Simulation summary

formula, case, method, remark, "Fermi level, counted upwards from the conduction band minimum, at which the ion takes two electrons and parts into a neutral O vacancy and a distant ion (charge +1) [eV]"
F_O defect in amorphous InGaZnO4, "original O-site coordination: 1 Zn + 2 In at 1.96, 2.03 and 2.08 Å, respectively", DD-PBE0, a learned potential made the glass; not checked against measurements; one site in one model, -0.16